Calculations on the reaction Hf(MeCp)2(NH3)* → Hf(MeCp)2(NH2)* + H* on Hf/N-terminated HfN(100) with rev-vdW-DF2 yield a TS N···H distance (bond cleavage) of 1.32 Å, an imaginary frequency of the transition state (magnitude, rigid slab) of 1260 cm^-1, a net Bader charge on the adsorbate in the activated complex of -0.15 e and a ZPE correction to the forward barrier of -0.09 eV.
With rev-vdW-DF2, we obtain for N2H4* → NH2NH* + H* on Mo(321) already carrying 10.8 × 10¹⁴ F adatoms/cm² (supercell area of 1.11 nm²) a TS N···H distance (bond cleavage) of 1.33 Å, an imaginary frequency of the transition state (magnitude, rigid slab) of 1125 cm^-1, a net Bader charge on the adsorbate in the activated complex of -0.15 e and a ZPE correction to the forward barrier of -0.16 eV.
With rev-vdW-DF2, we obtain for NH3* → NH2* + H* on Ru(10-15) at a DMPD precoverage of 1.2 nm⁻² (1.69 nm² cell, dmpd: 2,4-dimethylpentadienyl) a TS N···H distance (bond cleavage) of 1.42 Å, an imaginary frequency of the transition state (magnitude, rigid slab) of 1206 cm^-1, a net Bader charge on the adsorbate in the activated complex of -0.21 e and a ZPE correction to the forward barrier of -0.21 eV.